HSE06 predicts that TiTaN in P3m1 has a near-Fermi-level density of states (DOS, window half-width ≈ 0.4 eV) of 0.196 states/eV per atom.

r²SCAN+SOC predicts that the (110) Heusler ErAg2In surface (film 4.9 angstroms in thickness) has a net magnetization of 0.7 μ_B/atom.

vdW-DF3-opt2 predicts that the (11-20) surface of BaSc2S3 in P-3m1 (7.6 Å film) (remark: doubtful: it includes the strain energy of another functional's geometry) has a surface energy σ of 1.0 J m⁻².

LDA predicts that the (110) tetragonal Mg3Sc4Al surface in P4/mmm (film 4.9 angstroms in thickness) (remark: doubtful) has a near-Fermi-level density of states (DOS, window half-width ≈ 0.2 eV) of 1.496 states/eV per atom.

r²SCAN gives the (001) orthorhombic Ca2MgO3 surface in Immm (film 9.8 angstroms in thickness) a calculated lowest direct band-gap energy E_dir of 2.459 eV.

MACE-MPA-0 (machine-learned potential) gives hexagonal Y6MnAs2 in P-62m a Hill-averaged shear modulus GH of 32.18 GPa, a Young's modulus (Voigt–Reuss–Hill average) of 81.52 GPa, an elastic constant C11 of 104.5 GPa, an elastic constant C12 of 48.60 GPa, an elastic constant C13 of 36.71 GPa and an elastic constant C33 of 79.24 GPa.

vdW-DF-cx gives Sr8Te3Se3 in C2/m (remark: doubtful: it includes the strain energy of another functional's geometry) an alloy formation enthalpy from the R-3m parent compounds Sr4Te3 and Sr4Se3 of 20.34 meV/atom.

SevenNet-0 (machine-learned potential) gives neutral V_O (site 3 of 4) in monoclinic CdZn3O4 in P21 (pure-element reservoirs, 32-atom supercell) a ΔEf of 3.1 eV.

r²SCAN gives Ba_Sr in orthorhombic LiSrBi in Pnma (1 of 8 replaced) a substitution energy of 0.0 eV.

DD-r²SCANH predicts that Hg_Al (site 4 of 6) in monoclinic Al6P3As2Sb in Cm (1 of 36 replaced) (remark: doubtful) has a total spin moment per cell of 1 Bohr magnetons.

SevenNet-l3i5 (machine-learned potential) predicts that tetragonal Ta5W4Zn in P4/mmm has an elastic constant C44 of 76.68 GPa, a Poisson's ratio from the Hill-averaged bulk and shear moduli of 0.385, a polycrystalline P-wave velocity of 4.301 km s⁻¹, a transverse elastic wave velocity in the polycrystal of 1.863 km s⁻¹ and a θD from the mean sound velocity of 244.1 K.

HSE06 predicts that monoclinic Zr3Ni2Si4 in C2/m has a near-Fermi-level density of states (DOS, window half-width ≈ 0.4 eV) of 0.283 states/eV per atom.

PBEsol gives Re_Sr in tetragonal strontium hafnate in I4/mcm (1 of 6 replaced) a calculated maximum bandgap in the neighbourhood of the Fermi energy of 1.185 eV and a calculated HOMO-LUMO energy gap ΔEHL of 1.185 eV. Experimentally, undoped SrHfO3 (cubic perovskite, Pm-3m) has a band gap of 6.1 eV.

HSE06 predicts that N_O (next to 3 Bi) in triclinic MgBi4O8 in P-1 (1 of 16 replaced) (remark: doubtful) has a calculated maximum bandgap in the neighbourhood of the Fermi energy of 0.875 eV.

HSE06 predicts that neutral V_B (site 1 of 2) in hexagonal Ta4B3Sn in P63/mmc (supercell size: 48 atoms) has a near-Fermi-level density of states (DOS, window half-width ≈ 0.4 eV) of 0.251 states/eV per atom.

r²SCAN predicts that orthorhombic V3Pd6Cu2Ag in Cmmm has a near-Fermi-level density of states (DOS, window half-width ≈ 0.4 eV) of 0.829 states/eV per atom and an alloy formation enthalpy from the P4/mmm parent compounds VPd2Ag and VPd2Cu of 16.45 meV/atom.

PBEsol predicts that V8Co in I4/mmm has a mean atomic volume of 13 Å³/atom.

PBEsol gives neutral Ga_As (site 3 of 3) in tetragonal In3GaP2As2 in P-4m2 (supercell size: 32 atoms) (remark: doubtful) a total spin moment per cell of 0.455 Bohr magnetons and a largest local magnetic moment (spin contribution) of 0.076 Bohr magnetons.

HSE06 predicts that the (311) surface of L12 CrPt3 in Pm-3m (5.8 Å film) (remark: doubtful: the result may have an error that comes from the set-up or the analysis) has a largest local magnetic moment (spin contribution) of 3.525 Bohr magnetons.

PBEsol gives neutral V_Al (next to 3 As and 1 Sb) in trigonal Ga4Al2As3Sb3 in P3m1 (pure-element reservoirs, 36-atom supercell) (remark: doubtful) a ΔEf of 3.0 eV.

r²SCAN+D3(BJ) gives neutral V_Sc (next to 1 As and 5 Te) in monoclinic Sc3AsTe3 in P21/m (supercell size: 28 atoms) a near-Fermi-level density of states (DOS, window half-width ≈ 0.4 eV) of 0.322 states/eV per atom.

r²SCAN+D3(BJ) predicts that the (010) monoclinic LaY2ScO6 surface in Cm (film 5.6 angstroms in thickness) has a surface energy σ of 1.5 J m⁻².

PBEsol predicts that the (110) chalcopyrite copper gallium diselenide surface (film 5.9 angstroms in thickness) has a calculated band gap Eg of 0.6 eV. Measurements on bulk CuGaSe2 (chalcopyrite, I-42d) find a band gap of 1.7 eV (298 K).

DSH predicts that cubic CuH3NCl in I213 has a calculated maximum bandgap in the neighbourhood of the Fermi energy of 5.492 eV and a calculated HOMO-LUMO energy gap ΔEHL of 5.492 eV.